compound  space group  case  method  result
Ga3AlSe4  P63mc  neutral Se vacancy (site 3 of 4), 48-atom cell  HISS  calculated largest gap near EF 1.072 eV; calculated energy of the lowest unoccupied state relative to the highest occupied state 1.072 eV
ZnAu4PdMg2  P4/mmm, no. 123  neutral Pd on the Au site (PdAu), periodic cell with 32 atoms  hybrid DFT (HSE06)  near-Fermi-level density of states (DOS, window half-width ≈ 0.4 eV) 0.259 states/eV per atom
VBiMg2O6  Cmcm, no. 63  Cl substitutional on O (Cl(O)) (4-fold site), substitution level 1/24  DFT (r2SCAN)  calculated largest gap near EF 3.152 eV; calculated energy of the lowest unoccupied state relative to the highest occupied state 0.000 eV
At2Br  C2, no. 5  2D sheet, 4 ML  rVV10  electron effective mass m* 0.46 m₀